When an isolated slab with 6 metal-atom layers built from bulk ferroelectric Pca21 HfO2 in the (011) orientation (Ps along c, 1×2 surface mesh, O²⁻ added to and removed from the positive and negative faces respectively, 1 each per 74 Å² cell) is calculated with one-shot HSE06 on r²SCAN+rVV10 orbitals and geometries (remark: not checked against measurements), the specific surface energy (mean of both faces) is 1.6 J/m², the total energy relative to the bulk m-phase (P21/c) is 687.2 meV per cation, the energy of the parent bulk crystal relative to the bulk monoclinic (P21/c) phase is 71.9 meV per cation, the E(film with charges on its faces) − E(bare film), per charge pair is -1.942 eV and the shift in bulk-based ionization potential from the bare-slab value (averaged over both surfaces) is -0.04 eV.
When an unsupported 6-cation-layer Hf0.5Zr0.5O2 (110) slab cleaved from the tetragonal P42/nmc phase (2 O replaced (2 F for each) per 26 Å² surface cell per side, layer-by-layer Hf/Zr ordering, indices of the 3.6 × 3.6 × 5.2 Å bulk cell) is calculated with HSE06 on r²SCAN+rVV10 geometries (remark: not checked against measurements; it may have no barrier to the lower form; only metastable), the specific surface energy (mean of both faces, relative to the crystal and free HF and H2O at 0 K) is -1.4 J/m², the energy above the monoclinic bulk (space group P21/c), with HF and H2O referenced to the free molecules at 0 K is -247.2 meV per cation, the ΔE_rxn per O exchanged for 2 F (clean-slab reference, HF consumed, H2O formed, negative if favored) is -2.598 eV, the unsigned vacuum potential jump ΔV_vac between opposite faces is 0.00 eV and the shift in bulk-based ionization potential from the bare-slab value (averaged over both surfaces) is 0.20 eV.
When a free-standing (112) film of 8 cation layers cut from tetragonal (P42/nmc) ZrO2 (indexed on a 3.6 × 3.6 × 5.2 Å cell, with 3 × (O replaced by NH) on each face per 37 Å² cell) is calculated with one-shot HSE06 on r²SCAN+rVV10 orbitals and geometries (remark: not checked against measurements), the specific surface energy (mean of both faces, relative to the crystal and free NH3 and H2O at 0 K) is 2.6 J/m², the energy above the monoclinic bulk (space group P21/c), with NH3 and H2O referenced to the free molecules at 0 K is 859.9 meV per cation, the energy of the parent bulk crystal relative to the bulk monoclinic (P21/c) phase is 96.6 meV per cation and the energy per O-to-NH exchange on the clean film by reaction with NH3 and loss of H2O (products minus reactants) is 0.800 eV.